Calculated properties

Task: estimate the r2SCAN result for Mg3Ni2Y [P6/mmm].
Answer: lattice parameter along the a axis 5.581 Å, unit-cell parameter c 4.115 Å, density 4.178 g cm⁻³ and mean nearest-neighbor separation 2.715 Å